| crystal | case | functional | remark | result |
|---|---|---|---|---|
| gaseous GeCl(NMe2)2 | name: chlorobis(dimethylamido)germanium | ωB97M-V//ωB97X-D3(BJ) | spin-contaminated | change in cation energy upon geometry optimization from the neutral structure -1.33 eV |
| gaseous SbH2(tBu) | name: (tert-butyl)dihydridoantimony | ωB97M-V//ωB97X-D3(BJ) | - | change in cation energy upon geometry optimization from the neutral structure -0.46 eV |
| gaseous Ir(EtCp)(C2H4) | name: (ethylcyclopentadienyl)(ethylene)iridium | ωB97M-V//ωB97X-D3(BJ) | - | change in cation energy upon geometry optimization from the neutral structure -0.43 eV; energy change of the anion on relaxation from the neutral geometry -0.24 eV |
| gaseous LaMe | name: methyllanthanum | ωB97M-V//ωB97X-D3(BJ) | not a one-electron transition, so may not be a spectrum's first strong band | change in cation energy upon geometry optimization from the neutral structure -0.01 eV |